Computed values

## MeOH adsorbed on β-Si3N4(0001) with 6.0 OH and 6.0 NH per nm², non-dissociative adsorption, θ = 0.67 nm⁻²
r2SCAN+rVV10 results
remark: the surface is metastable, as it has a lower form
adsorbate net charge from Bader analysis: 0.03 e
adsorption-induced vacuum level shift: -0.64 eV

## SiHCl2 on Si-terminated Mo3Si(110)
rev-vdW-DF2 results
q_ads (Bader): -0.45 e
adsorption-induced work function shift Δφ for a surface area of 1.35 nm² per adsorbate: 0.48 eV
maximum harmonic vibrational wavenumber of the adsorbate: 1458 1/cm